We ran HSE06 on Cl_O-Hf_Ga in beta-Ga2O3 and found that its complex binding energy for Fermi level at the host's own trapped hole's level (energy cost of separating the pair) is -0.89 eV, its complex binding energy for Fermi level in the middle of the gap (energy cost of separating the pair) is -0.89 eV, its complex binding energy for Fermi level at the conduction band minimum (energy cost of separating the pair) is -0.89 eV and its complex binding energy for neutral defects (energy cost of separating the pair) is -0.89 eV.
We ran r²SCAN with HSE06 band edges on Er on Ba's site in BaHfSi3O9 (P-6c2) and found that its unpaired electron count excluding 4f shells at charge +1 is 0.00, its unpaired electron count excluding 4f shells at charge 0 is 1 and its unpaired electron count excluding 4f shells at charge -1 is 0.00.
We ran r²SCAN with HSE06 band edges on the Li_i defect in cubic N2O6Sr (Pa-3) (remark: further charges may be stable) and found that its (0/+1) level relative to the valence band maximum is 4.26 eV and its (0/+1) level's depth below the conduction band minimum is 1.62 eV.
When the triclinic ordered In0.25Ga1.75O3 (1 0 0) surface (P-1) (top layer O, then Ga, O and Ga, from the bulk band edges) is calculated with r2SCAN, the electron affinity (EA) is 5.55 eV.
We ran r2SCAN on the triclinic NaO5PTe (0 0 1) surface (P-1) (top layer O, then Na) and found that its outward displacement of the outermost O atoms relative to the slab centre is 0.18 Å.
We ran HSE06 on a configurationally random alloy of Sr0.35Ca0.65WO4 (I41/a) and found that its computed energy band gap is 5.82 eV.
When Ga_Zn-Vac_O in B4 OZn is calculated with r2SCAN, the metastable (+2/+3) level relative to the valence band maximum is 0.71 eV and the metastable (+1/+2) level relative to the valence band maximum is -0.06 eV.
When the (001) surface of Sc3IrC4 (Immm) (ending in Sc over 2 C) is calculated with r2SCAN, the outward displacement of the outermost Sc atoms relative to the slab centre is -0.13 Å.
We ran HSE06 on C_B-C_N in h-BN (remark: shallow levels aren't counted) and found that its highest thermodynamically stable charge state is 1 e and its lowest stable charge state is -1 e.
We ran r2SCAN on a dilute Se dopant in hexagonal Pd2Si (P-62m) (remark: it replaces Si; with a chemical potential of -1.28 eV for the replaced atom) and found that its dissolution energy from the elemental solute is -0.09 eV.
We ran r²SCAN with HSE06 band edges on the Vac_Ta defect in tetragonal GaO6Sr2Ta (I4/m) (growth conditions most conducive to defect formation) and found that its midgap formation energy is 1.77 eV.
When the triclinic F13Sb2 (0 1 2) surface (P-1) (top layer Sb, then F) is calculated with r²SCAN+rVV10 (remark: The work function lies outside the usual range, so it may be wrong), the surface energy is 0.20 J/m2.
When Al on Hf's site in Hf7ZrO16 (P-1) (site 2i at 0.33 0.09 0.97) is calculated with r²SCAN with HSE06 band edges, the (−1/0) level relative to the valence band maximum is 1.11 eV and the (−1/0) level's depth below the conduction band minimum is 4.48 eV.
We ran r2SCAN on the θ-Al2O3 (1 0 0) surface (top layer O, then AlO, from the bulk band edges) and found that its E_vac − E_VBM is 7.03 eV.
When the Ba_i defect in monoclinic Ba3P2Se8 (P21/c) is calculated with r²SCAN+rVV10 with HSE06 band edges (remark: further charges may be stable), the (0/+2) level relative to the valence band maximum is 1.22 eV and the (0/+2) level's depth below the conduction band minimum is 0.82 eV.
We ran r2SCAN on the hexagonal Al5Ba4 (10-10) surface (P63/mmc) (top layer Al, then half a plane of Ba and Ba2Al2) and found that its outward displacement of the outermost Al atoms relative to the slab centre is -0.09 Å.
When the Ba_i defect in orthorhombic Ba2Bi2Zn (Ibam) (growth conditions most conducive to defect formation) is calculated with r²SCAN+rVV10 with HSE06 band edges, the formation energy in the +2 charge state with the Fermi level at the valence band maximum is 2.34 eV, the formation energy in the +1 charge state with the Fermi level at the valence band maximum is 2.81 eV and the formation energy in the 0 charge state with the Fermi level at the valence band maximum is 3.34 eV.
We ran HSE06 on the Zn_Ga defect in zinc-blende AsGa (remark: shallow levels aren't counted) and found that its only thermodynamically stable charge state is -1 e.
We ran DD-RSH-CAM on the S_Zn defect in cubic ordered ZnSe0.75S0.25 (P-43m) and found that its (−2/−1) level relative to the valence band maximum is 2.13 eV and its (−2/−1) level's depth below the conduction band minimum is 1.08 eV.
When interstitial H in W2MoSe6 (P-6m2) is calculated with HSE06, the (0/+1) level relative to the valence band maximum is 1.18 eV and the (0/+1) level's depth below the conduction band minimum is 0.36 eV.
We ran DD-RSH-CAM on the Mg_i defect in monoclinic CdMg5O6 (C2/m) (remark: further charges may be stable) and found that its (+1/+2) level relative to the valence band maximum is 5.78 eV and its (+1/+2) level's depth below the conduction band minimum is 0.47 eV.
When a configurationally random alloy of Gd2Mo0.5Ti1.5O7 (I41/a) is calculated with r²SCAN+U, the average Mo–O nearest-neighbor distance is 2.03 Å and the average Ti–O nearest-neighbor distance is 1.97 Å.
We ran r2SCAN on the orthorhombic AlAuCa (0 0 1) surface (Pnma) (top layer Ca, then Au) and found that its surface energy is 1.09 J/m2.
When the (10-10) surface of Zr5ZnSb3 (P63/mcm) (ending in Sb over Zr) is calculated with r2SCAN, the outward displacement of the outermost Sb atoms relative to the slab centre is 0.10 Å.
We ran r²SCAN+rVV10 with HSE06 band edges on the Vac_Sr defect in orthorhombic In2Se4Sr (Fddd) (8b site (0.12, 0.12, 0.62)) and found that its no. of unpaired e⁻ (charge +2) is 0.00, its no. of unpaired e⁻ (charge 0) is 0.00, its no. of unpaired e⁻ (charge -1) is 1 and its no. of unpaired e⁻ (charge -2) is 0.00.
When Bi vacancy in SrBi2O6 (P-31m) is calculated with r²SCAN with HSE06 band edges, the (+2/+3) level relative to the valence band maximum is 1.03 eV and the (+2/+3) level's depth below the conduction band minimum is 1.74 eV.
When the rhombohedral GaO6Sc3 (21-34) surface (R-3) (top layer Sc2O3, then Sc2Ga2O6, from the bulk band edges) is calculated with r2SCAN, the electron affinity (EA) is 1.40 eV.
When the monoclinic FeK3O3 (0 0 1) surface (C2/m) (top layer half a plane of K, then K) is calculated with r²SCAN+U (remark: The ionisation energy lies outside the usual range, so it may be wrong), the local magnetic moment of the topmost Fe atoms is 3.65 μB.
We ran r²SCAN with HSE06 band edges on the Dy_Sr defect in orthorhombic O4Sc2Sr (Pnma) (growth conditions most conducive to defect formation) (remark: further charges may be stable) and found that its formation energy in the +1 charge state with the Fermi level at the valence band maximum is -3.98 eV.
When the tetragonal Al3CuNi2 (1 0 0) surface (P4/mmm) (top layer half a plane of Ni2Cu, then 3 Al) is calculated with r2SCAN, the outward displacement of the outermost Ni atoms relative to the slab centre is -0.18 Å and the outward displacement of the outermost Cu atoms relative to the slab centre is -0.14 Å.
We ran r2SCAN on the orthorhombic MoWZr (0 1 1) surface (Imma) (top layer WMo2, then Zr) and found that its electron work function is 4.73 eV.
We ran r²SCAN with HSE06 band edges on the Zr_Sc defect in calcite-type BO3Sc (growth conditions most conducive to defect formation) and found that its midgap formation energy is -0.61 eV.